Computed values

As$_2$Se$_3$ glass, reaction Se-Se + H2O → Se-OH + H-Se of one molecule with one Se-Se bond, typical single bond, r = 2.36 Å, attacked Se (1 Se, 1 As), leaving Se (1 Se, 1 As, 108° to the bond) by r2SCAN on r2SCAN+rVV10 geometries (remark: not checked against measurements; a learned potential made the glass) -> energy of the molecule beside the bond before it reacts (relative to the free gas and the empty glass) -0.21 eV
thermal ALD of Mo$_5$Si$_3$ on Si-terminated Mo$_5$Si$_3$(110) using MoCl$_5$ and then SiH$_4$, doses: 10 Pa for 2 s then 100 Pa for 10 s, with 5 s purges by a mean-field microkinetic model on r2SCAN+rVV10//rev-vdW-DF2 (worse than guessing on published processes) (remark: this model missed its lab check; some by-products' volatility is assumed; no growth of Mo5Si3; that may be false, as this functional puts deposition too far uphill) -> net Mo growth per cycle (100 °C) 0.00 atoms/nm², net Si growth per cycle (100 °C) 0.00 atoms/nm², net Mo growth per cycle (200 °C) 0.00 atoms/nm², net Si growth per cycle (200 °C) 0.00 atoms/nm²
reaction W(CH$_3$)$_6$(g) + 3/4 (CH$_3$)$_3$CNH$_2$(g) → W(cr) + 3 CH$_3$CH$_2$CH$_3$(g) + 3/4 NH$_3$(g) by optB88-vdW//rev-vdW-DF2 (remark: this method missed its lab check, putting depositions too far uphill) -> electronic reaction energy -4.94 eV, reaction free energy with each gas at 1 bar (200 °C) -6.06 eV, reaction free energy with each gas at 1 bar (300 °C) -6.32 eV, reaction free energy with each gas at 1 bar (400 °C) -6.56 eV
In-Zn-O in the amorphous phase (In:Zn at. ratio 1:1), O atom (bonded to 1 In and 3 Zn at 1.92 to 2.08 Å), quenched sample no. 5, free of defects by LAK on r2SCAN geometries (remark: such values missed their lab check; a learned potential made the glass) -> quadrupole coupling C_Q of ¹⁷O 3.23 MHz
zinc-blende gallium monoarsenide, carbon–tellurium defect pair (C$_{As}$–Te$_{As}$), defect charge of 0 by DFT (r2SCAN) (remark: such values missed their lab check, which had only other elements; one k-point can split like atoms by about 0.3 eV) -> initial-state Ga 2p binding-energy shift from the perfect crystal (one atom 1.4 Å from the defect's centre) 0.12 eV, initial-state Ga 2p binding-energy shift from the perfect crystal (mean over 2 atoms 2.8 Å from the defect's centre) -0.05 eV, initial-state Ga 2p binding-energy shift from the perfect crystal (mean over 2 atoms 3.4 Å from the defect's centre) 0.19 eV, initial-state Ga 2p binding-energy shift from the perfect crystal (one atom 3.9 Å from the defect's centre) -0.14 eV, initial-state Ga 2p binding-energy shift from the perfect crystal (one atom 4.5 Å from the defect's centre) 0.29 eV, initial-state Ga 2p binding-energy shift from the perfect crystal (mean over 2 atoms 5.1 Å from the defect's centre) 0.12 eV
self-trapped holes (a peroxide at charge +2) in amorphous InGaZnO4 (cooled at 270 K/ps), on atoms within a few Å of an O site at the VBM, initial bond lengths O–Zn 1.94, 1.99, 2.00 Å and O–In 2.22 Å by HSE06 (relaxed in HSE06) (remark: a learned potential made the glass; not checked against measurements, and a related check on crystals missed; one site in one model; includes a lasting rearrangement of the glass) -> transition level below conduction band (+2/+1) 1.04 eV, transition level below conduction band (+1/0) 1.59 eV, transition level above valence band (+2/+1) 1.60 eV, transition level above valence band (+1/0) 1.05 eV
OH-terminated α-cristobalite SiO$_2$(101), 4.9 single SiOH/nm², reaction O-Co(EtCp)* + H2O → O-Co(OH)* + EtCpH (co-reactant's ligand exchange; following O-H* + Co(EtCp)2 → O-Co(EtCp)* + EtCpH; the grafted Co is bonded to one O and one OH of the surface), surface cell area 1.63 nm² by r2SCAN+rVV10 (remark: not checked against measurements) -> reaction energy (from the separated reactants to the separated products) 0.76 eV, reaction energy (from the separated reactants to the adsorbed products, before desorption) -0.45 eV, desorption energy of the gaseous product 1.21 eV
amorphous In-Ga-Zn oxide (In:Ga:Zn = 1:2:1), O atom (bonded to 2 Ga and 1 Zn; 3.19 Å from the defect) at an O vacancy (charge +2; the missing O was bonded to 2 Ga and 1 Zn; nearest metals Ga at 1.9 Å, Zn at 2.3 Å, Ga at 2.6 Å, Zn at 3.2 Å and Zn at 3.2 Å) by DFT (r2SCAN) (remark: such values missed their lab check; a learned potential made the glass) -> quadrupole coupling C_Q of ¹⁷O 5.72 MHz, field-gradient asymmetry η 0.05